Calculated properties

trigonal Al1 In1 Pt4 Y2 (P-3m1), (10-10) slab, 3.8 Å thick film by r2SCAN+SOC => work function φ 3.61 eV
tetragonal Mo4 Rh1 V5 (P4/mmm), (110) slab, 8.6 Å thick film by HSE12s => work function φ 4.66 eV
TaNb2CrN2 (P4/nmm), (100) surface, 4.6 Å film by r²SCAN => work function φ 3.89 eV
monoclinic Ag3 Ca1 Ga3 (P2_1/m), (010) slab, 8.7 Å thick film by r2SCAN+D4 => work function φ 3.86 eV
triclinic As2 Au3 La1 (P-1), (100) slab, 8.4 Å thick film by r²SCAN => work function φ 3.66 eV
monoclinic Al1 Ni2 Pt6 (C2/m), (001) slab, 7.7 Å thick film by N12 => work function φ 4.95 eV
rhombohedral Cr6 Ti7 (R-3m), (10-11) slab, 8.2 Å thick film by LDA => work function φ 3.67 eV
orthorhombic Co2 Ge3 Rh1 Sc3 (Amm2), (010) slab, 22.1 Å thick film by r²SCAN => work function φ 3.66 eV
monoclinic Cd2 Mg1 O4 Zn1 (C2/m), (010) slab, 4.7 Å thick film by GGA-PBEsol => work function φ 4.65 eV
monoclinic Ag4 Cu1 (C2/c), (001) slab, 9.2 Å thick film by HSE06 => work function φ 4.40 eV
trigonal Ti5 V7 (P-3m1), (10-10) slab, 8.6 Å thick film by HSE06 => work function φ 4.01 eV
orthorhombic Ru1 Ti3 (Cmcm), (010) slab, 13.3 Å thick film by HSE12s => work function φ 4.22 eV